Calculated properties

r2SCAN+rVV10 predicts that a 4-atom Co cluster on bare NiAl(110) (lowest heaped or upright form) has a min. d(Co–Co), intracluster of 2.30 Å, a shortest interatomic distance to Ni in the surface of 2.36 Å, a Σq_Bader over the cluster atoms of -0.61 e, a cluster net spin magnetic moment from Hirshfeld analysis of 8.2 μB and a cluster–support adhesion energy, E_adh (gas-phase cluster fixed in the adsorbed geometry as reference, positive for binding) of 7.65 eV. r2SCAN+rVV10 gives a 6-atom Co cluster on monolayer 1T-PtSe2 (lowest heaped or upright form) a min. d(Co–Co), intracluster of 2.34 Å, a shortest interatomic distance to Se in the surface of 2.38 Å, a Σq_Bader over the cluster atoms of 1.47 e, a cluster net spin magnetic moment from Hirshfeld analysis of 12.0 μB and a cluster–support adhesion energy, E_adh (gas-phase cluster fixed in the adsorbed geometry as reference, positive for binding) of 5.45 eV. r2SCAN+rVV10 gives a cluster of 6 Co atoms on TiN(111) where the next N layer is replaced in full by O (lowest heaped or upright form) (remark: an idealized termination) a min. d(Co–Co), intracluster of 2.24 Å, a shortest interatomic distance to O in the surface of 1.93 Å, a Σq_Bader over the cluster atoms of 2.36 e, a cluster net spin magnetic moment from Hirshfeld analysis of 12.8 μB and a cluster–support adhesion energy, E_adh (gas-phase cluster fixed in the adsorbed geometry as reference, positive for binding) of 6.17 eV. r2SCAN+rVV10 gives Mo(110)-supported Co4 cluster (lowest flat-lying form) a min. d(Co–Co), intracluster of 2.48 Å, a shortest interatomic distance to Mo in the surface of 2.41 Å, a Σq_Bader over the cluster atoms of -0.79 e, a cluster net spin magnetic moment from Hirshfeld analysis of 7.8 μB and a cluster–support adhesion energy, E_adh (gas-phase cluster fixed in the adsorbed geometry as reference, positive for binding) of 11.69 eV.